formula	space group	system	theory	remark	result
cobalt substituting for aluminum at the coincidence interface between Al-terminated θ-CuAl$_{2}$(001) and TiN(001)	-	area per solute 0.72 nm², supercell with 1:4 surface cells, rotation angle 0°, in-plane strains in TiN of 0.3% and 0.3%	DFT (PBEsol)	the same calculation in r2SCAN missed its lab check; an idealized interface, with no sites tried inside the TiN	Δ(2γ_int) per solute atom in the Rice-Wang model, solute on the CuAl$_{2}$ fracture surface (negative = embrittling) 0.62 eV
aqueous etch step in which HF$_{2}$⁻ breaks the Si-N bond of SiF$_{2}$-NH in silicon nitride modeled as the ring cluster SiF$_{2}$NH(SiH$_{2}$NH)	-	with 3 extra explicit water molecules and 1 M etchant, via an associative route	ωB97M-V/SMD//B3LYP-D4	this method missed its lab check	ΔE(TS3, Si–N cleavage) relative to isolated reactants -124.5 kJ/mol; electronic energy ΔE of the product complex referenced to the free reactants -237.3 kJ/mol
gallium mononitride	-	substitutional Ta on the Ga site, charge +1, spin 1/2, about Cs symmetry, nucleus: N with 3 Ga at 1.98 Å and 1 Ta at 2.05 Å, 2.05 Å from the atom with the most spin	HSE06 hybrid DFT	-	¹⁴N isotropic hyperfine coupling constant -3.96 MHz; ¹⁴N anisotropic hyperfine constant b (A∥ = a + 2b) 1.74 MHz; e²Qq/h (¹⁴N) -0.91 MHz; η$_{Q}$ 0.72; Voronoi atomic spin population ρ 0.050 electrons; net s-electron spin within the atom's projector augmented-wave sphere -0.001 electrons
a free-standing (001) film of 6 cation layers cut from polar orthorhombic (Pca21) Hf0.5Zr0.5O2	-	polar axis c, Hf and Zr in alternate planes, 1×2 cell, with 2 × (OH⁻ added on the positive face and H⁺ added on the negative face), doped with 2 Sc for Hf and 1 O vacancy per 53 Å² cell, dopants in the outermost cation layer at the polarization's positive face	PBEsol on r²SCAN+rVV10 geometries	the same calculation in r2SCAN+rVV10 missed its lab check; includes a lasting rearrangement of the host; includes a rearrangement of a face with the dopants in the middle	energy of segregation from the centre of the film (negative if favourable) -0.077 eV per Sc
HfSi(210) surface reaction SiI$_{3}$* → SiI$_{2}$* + I* (Si-terminated slab, cell edges b < c < a)	-	-	harmonic transition-state theory on r²SCAN+rVV10//rev-vdW-DF2	the same calculation in rev-vdW-DF2 missed its lab check on barriers; further bonds break past the saddle	common logarithm of the rate constant of the back reaction in s⁻¹ per site, at 300 °C and unit coverages 7.7
an O vacancy near the interface of SiO2 on the polar faces of GaN	-	1.2 Å into the amorphous SiO2 from interface 1, the Ga face, (0001), of GaN against SiO2, total charge 0, reaction: the O vacancy + H2 → 2 H on its cations	r²SCAN+rVV10	one path at one site in one model; more than one step, with one saddle converged; not checked against measurements	forward energy barrier 1.62 eV; E$_{TS}$ − E$_{FS}$ 2.46 eV
reaction Ru(PhEt)(chd)* → Ru(PhEt)* + chd* on Ru(0001) precovered with 3.8 NH per nm²	-	1.59 nm² cell, PhEt: ethylbenzene, chd: 1,3-cyclohexadiene	harmonic transition-state theory on optB88-vdW//rev-vdW-DF2	the same calculation in rev-vdW-DF2 missed its lab check on clean surfaces' barriers; the path may rise further; only an estimate, as no saddle converged; may be too fast, as any rise to the separated fragments isn't counted	base-10 logarithm of the forward reaction rate constant in s⁻¹ at 200 °C -5.7; base-10 logarithm of the forward reaction rate constant in s⁻¹ at 300 °C -2.7; base-10 logarithm of the forward reaction rate constant in s⁻¹ at 400 °C -0.6; log10 of the reactive uptake coefficient at 300 °C, excluding site blocking by the layer -9.7
amorphous ternary oxide containing gallium and zinc in a mole ratio of 1 to 1	-	Zn atom (bonded to 4 O; to 5 O without the defect; 2.85 Å from the defect) at an O vacancy (charge +2; the missing O was bonded to 1 Ga and 3 Zn; nearest metals Ga at 2.2 Å, Zn at 2.7 Å, Zn at 2.8 Å, Zn at 2.8 Å and Zn at 3.1 Å)	r2SCAN meta-GGA	such values missed their lab check; a learned potential made the glass; includes a lasting rearrangement of the glass	⁶⁷Zn quadrupolar coupling constant C_Q -27.0 MHz; asymmetry parameter η of the electric field gradient tensor 0.76
amorphous In-Zn oxide (In:Zn = 1:3)	-	In atom (bonded to 6 O; 2.76 Å from the defect) at interstitial H (charge +1; as a hydroxyl; nearest metals Zn at 2.3 Å, Zn at 2.5 Å, In at 2.8 Å, In at 2.8 Å and In at 3.0 Å)	r2SCAN meta-GGA	not checked against measurements; a learned potential made the glass; includes a lasting rearrangement of the glass; without the cell's charged background, about 0.2 eV higher per unit of positive charge; with the core hole its sign may differ	initial-state In 1s core-level binding energy shift relative to the In average in the defect-free film -0.53 eV; initial-state indium 1s core-electron binding energy minus that of the same atom without the defect 0.06 eV
Ga on As's site near the interface of HfO2 on GaAs(110)	-	1.1 Å into the GaAs from interface 1, the upper (110) face of GaAs against HfO2, at a site bonded to 3 Ga + 1 Hf	HISS	one site in one model; shallow levels aren't counted	most stable defect charge state with the Fermi energy at the valence-band maximum of GaAs 0.00 e; stable charge q at the GaAs conduction-band edge Fermi level position -2 e
monoclinic hafnium dioxide	P2$_{1}$/c	defect pair of substitutional W on the Hf site and substitutional Zr on the Hf site, charge +1, spin 1/2, about C1 symmetry, nucleus: Zr with 7 O at 2.04 to 2.29 Å, part of the defect, 3.45 Å from the atom with the most spin	HSE06 hybrid DFT	hardly checked against measurements for such a metal; the isotropic part lacks core polarization	⁹¹Zr anisotropic hyperfine coupling constant b (A∥ = a + 2b) -0.22 MHz
Si0.5Ge0.5(100)-(2×1), with one Cl on each dimer atom	-	etch step H(g) → H (on the site's own Ge), with the surface's Ge-Si and Ge-Cl parted, and Si-Cl formed (the first reaction of H• near the Ge-Si back bond of (*Si)GeCl3; once the site has reacted with 2 Cl2), at a site where one Ge atom starts bonded to Cl at 2.17, Cl at 2.17, Cl at 2.17, Si at 2.52 Å, 1.22 nm² cell	r²SCAN+rVV10	includes the strain of a crowded layer; one random arrangement of the alloy; the path was followed in a higher electronic state	ZPE(product) − ZPE(separated reactants) 0.21 eV
reaction SiH3CH3* → CH3* + SiH3* on Si-terminated PtSi(011) (axes b < a < c) precovered with 3.8 CH3 per nm²	-	1.58 nm² surface supercell	harmonic transition-state theory on r²SCAN+rVV10//rev-vdW-DF2	the same calculation in rev-vdW-DF2 missed its lab check on clean surfaces' barriers	base-10 logarithm of the forward reaction rate constant in s⁻¹ at 200 °C -1.5; base-10 logarithm of the forward reaction rate constant in s⁻¹ at 300 °C 0.7; base-10 logarithm of the forward reaction rate constant in s⁻¹ at 400 °C 2.3; common logarithm of the rate constant of the back reaction in s⁻¹ per site, at 300 °C and unit coverages -11.8; log10 of the reactive uptake coefficient at 300 °C, excluding site blocking by the layer -11.4
crystalline AlAs (F-43m) containing 6.25 Ge_As impurities per hundred As sites (1.4×10²¹ cm⁻³)	-	neutral dopants in a periodic supercell, undoped r2SCAN lattice parameters, without SOC	HSE06 on r²SCAN geometries	not checked against measurements	penetration of the Fermi level into the valence band 0.186 eV; energy difference between the conduction band edge and the Fermi level (E$_{c}$ − E$_{F}$) 2.040 eV
aqueous conversion of [Ca(H2SiO4)(H2O)6] (capped octahedral, singlet, ligand bound by 1 O, protonated at O ×2) to [Ca(H3SiO4)(OH)(H2O)6] (dodecahedral, singlet, ligand bound by 1 O, protonated at O ×3)	-	balanced by liquid water; ligand, in any protonation state: silicate	r²SCAN-D4/SMD//B3LYP-D4 with no outer waters	not checked against measurements	ΔG° at 25 °C -0.1 kJ/mol
Os	P63/mmc	free-standing 1.08 nm thick (0001) film, 5 atomic layers, with 7.7 F atoms/nm² adsorbed in an ordered layer on the top face	r2SCAN meta-GGA	this method missed its lab check on elements' work functions	electron work function W, mean of the top and bottom sides 6.16 eV
reactant complex of the gas-phase ligand exchange Sc(Me-amd)Cp2 + AlH3 → ScH(Me-amd)Cp + AlH2Cp	-	singlet; Me-amd: N,N'-dimethylacetamidinate	PBE0-D3(BJ)//ωB97X-D3(BJ)	not checked against measurements	enthalpy relative to the separated reactants at 298 K -158.3 kJ/mol
gaseous In(OH2)	-	name: aquaindium	G0W0@ωB97X-D3(BJ)//ωB97X-D3(BJ)	not checked against measurements	electron binding energy of occupied level 1, numbered downward from the highest with degenerate levels taken together 4.9 eV; electron binding energy of occupied level 2, numbered downward from the highest with degenerate levels taken together 9.7 eV; electron binding energy of occupied level 3, numbered downward from the highest with degenerate levels taken together 10.5 eV; electron binding energy of occupied level 4, numbered downward from the highest with degenerate levels taken together 13.6 eV; electron binding energy of occupied level 5, numbered downward from the highest with degenerate levels taken together 15.9 eV; electron binding energy of occupied level 6, numbered downward from the highest with degenerate levels taken together 19.9 eV
β-trisilicon tetranitride	-	defect pair of substitutional C on the Si site and substitutional Hf on the Si site, charge +1, spin 1/2, about C1 symmetry, nucleus: C with 3 N at 1.34 to 1.39 Å, part of the defect, 2.67 Å from the atom with the most spin	r²SCAN on HSE06 geometries	-	Voronoi atomic spin population ρ 0.000 electrons
nickel thermal ALD on the Ni(111) surface by alternating Ni(CH$_{2}$CHCH$_{2}$)$_{2}$ and HCOOH pulses	-	doses: 10 Pa for 2 s then 100 Pa for 10 s, with 5 s purges	a mean-field microkinetic model on r²SCAN+rVV10//rev-vdW-DF2 (worse than guessing on published processes)	this model missed its lab check; the model has no sink for the precursor's carbon, so any that stays limits growth; self-limited growth, with solid C favoured	net Ni loading per cycle at T = 300 °C 2.3 atoms/nm²
4H-carborundum	-	substitutional W on the C site, 4H, W_C(h) in an off-center, vacancy–interstitial-complex-like geometry, charge +3, 1 unpaired electron	r2SCAN meta-GGA	-	minimum principal value of the onsite force-constant tensor Φ$_{ii}$ of the tungsten atom 22.6 eV/Å²; middle eigenvalue of the on-site force-constant matrix of W 37.6 eV/Å²; maximum principal value of the onsite force-constant tensor Φ$_{ii}$ of the tungsten atom 39.0 eV/Å²
Sn substituted at the Mo position in non-crystalline Mo$_{2}$C	-	mean value over the sites sampled	r2SCAN meta-GGA	not checked against measurements; a learned potential made the glass	substitution energy relative to bulk Sn and bulk Mo 1.35 eV
monoclinic zirconium oxide	P2$_{1}$/c	defect pair of substitutional Ta on the Zr site and substitutional Y on the Zr site, charge 0, atom: Y with 7 O at 2.16 to 2.33 Å, part of the defect	r²SCAN ΔSCF	such values missed their lab check, which had only other elements	ΔE$_{B}$(Y 3d) relative to Y_Zr (q = -1) 0.25 eV; Y 3d BE shift due to initial-state effects, relative to the Y-on-Zr defect at q = -1 0.25 eV; final-state contribution to the Y 3d core-level shift relative to Y on the Zr site in charge state -1 0.00 eV
InGaZnO$_{4}$ in a low-density amorphous state at 5.24 g/cm³	-	O atom (neighbours Ga at 1.81 Å (which has 4 O), Ga at 1.84 Å (4 O), Zn at 2.01 Å (4 O)), melt-quench model no. 8, without defects, 1 eV smearing, energy calibration from the experimental ZnO peak position	r²SCAN with a full core hole	not checked against measurements; a learned potential made the glass	absolute height of the 1st of 2 peaks in the oxygen K-edge absorption spectrum 1.35 Mb; O K-edge absorption cross section at the 2nd of 2 peaks 0.42 Mb
ordered Ga$_{0.125}$Al$_{0.875}$N	Cm	Ar in an interstitial position, ordered alloy	r²SCAN with HSE06 band edges	the carriers may be the host's own; a lower state may be missing	zero-phonon line (ZPL) for electron capture at q = +1 3.80 eV; Franck–Condon relaxation energy on electron trapping by the +1 charge state 1.06 eV; mean phonon energy of the q → q − 1 electron-capture transition with q = +1 80 meV; S (Huang–Rhys, lower bound) for e⁻ capture at q = +1 13.1; classical activation energy for non-radiative electron capture by a centre of charge +1 1.79 eV; photoluminescence linewidth at 300 K for recombination of a conduction-band electron with the defect in charge state +1 0.72 eV
aluminium nitride	P6$_{3}$mc	wurtzite-type, compressed along [2-1-10] with transverse and shear stresses relaxed to zero	r2SCAN meta-GGA	past the first instability in r2SCAN	true stress in compression at 14% strain 72.8 GPa
cubic SrTiO$_{3}$ (Pm-3m) with Sb at 6.25% of the Ti positions and a dopant density of 1.0 × 10²¹ /cm³	-	neutral dopants in a periodic supercell, undoped r2SCAN lattice parameters, without SOC	r2SCAN meta-GGA	not checked against measurements; forms that distort the whole host were lower	free electrons per dopant 1
CH$_{3}$CNCH$_{2}$* → CH$_{3}$C* + CH$_{2}$N* on the Al/Cu-terminated θ-CuAl$_{2}$(101) surface	-	-	rev-vdW-DF2	-	N-C bond length in the transition state (breaking bond) 2.10 angstrom; TS imaginary mode frequency with a frozen slab (absolute value) 188 cm⁻¹; total net Bader charge of the adsorbed species in the TS geometry -2.82 e; zero-point energy correction to the forward activation energy -0.10 eV
anatase TiO2	I41/amd	N on O's site, net spin 1 μB at charge +6 and 0 μB at charge +5, in a metastable form at charge +6	HSE06 hybrid DFT	it has rearranged away from the named sites; one charge is never the lowest (negative U); an unsure charge correction; the carrier changes its orbital on the way; the host also self-traps holes; from an extrapolated curve; such barriers missed their lab check, and real ones can be far lower	activation barrier for capture of a hole at charge +5, Marcus model 0.12 eV
gas-phase abstraction Cu(P(CH3)3)(acac) + CH3 → Cu(P(CH2)(CH3)2)(acac) + CH4	-	acac: acetylacetonate	ωB97M-V//ωB97X-D3(BJ)	this method missed its lab check on activation energies	enthalpy of the doublet transition state relative to the separated reactants at 298 K 45.2 kJ/mol
interstitial H at the coincidence heterointerface joining Al-terminated θ-phase CuAl$_{2}$(001) to N-terminated WC-structured TaN(0001)	-	area per solute 1.08 nm², supercell with 3:15 surface cells, rotation angle 15°, in-plane strains in TaN of 0.1% and -3.7%	r2SCAN meta-GGA	not checked against measurements; an idealized interface, with no sites tried inside the TaN; the fracture surfaces are metastable; the conductor would break within itself first	fracture-surface segregation energy of an interstitial solute relative to bulk CuAl$_{2}$, solute on the CuAl$_{2}$ side (negative if bound) -0.77 eV
reaction Mo((CH3)3CN)2(N(CH3)2)2* → Mo((CH3)3CN)2(N(CH3)2)* + N(CH3)2* on Si-terminated tetragonal MoSi2(112) precovered with 19.4 Mo per nm²	-	1.65 nm² surface supercell	rev-vdW-DF2	this method missed its lab check on clean surfaces' barriers; an adsorbed state may be short-lived; no saddle, as the path falls straight to the products	forward barrier on the proposed reaction coordinate, measured from the adsorbed reactant 0.00 eV